Computed values

When an isolated Au adatom on Cu(110) under 3% biaxial compressive strain is calculated with r2SCAN+rVV10, the closest Cu separation at the energetically most favourable adsorption site is 2.56 Å, the vertical distance above the outermost atom of the clean surface, at the minimum-energy site is 1.41 Å, the Bader charge at the preferred adsorption site is -0.42 e and the magnitude of the adatom's Hirshfeld magnetic moment (spin only) at the lowest-energy site is 0.00 μB.